{"formula": "Ti/Cu(111) (single adatom, 3% biaxial tensile strain)", "xc": "DFT-PBEsol", "remark": "not checked against measurements", "hopping diffusion barrier in the easiest direction [eV]": 0.025}